Calculated properties

orthorhombic BaPdS (space group Cmcm, no. 63) | DFT-r2SCAN | volume per atom: 25.6 Å^3/atom
monoclinic Dy15H4O15F11 (space group Cm, no. 8) | DFT-r2SCAN | enthalpy of formation: -3.78 eV atom⁻¹
monoclinic GdBiV5O14(AsO4) (space group C2, no. 5) | DFT-r2SCAN (remark: the magnetic order is undecided) | maximum local moment m_max: 6.89 Bohr magnetons | magnetization: 0.21 T | energetic preference for ferromagnetism over the lowest-lying alternative ordering: 0.0 meV per magnetic atom
Bi4Sb3Cl21 (space group R3) | DFT-HSE06 | calculated energy band gap: 3.18 eV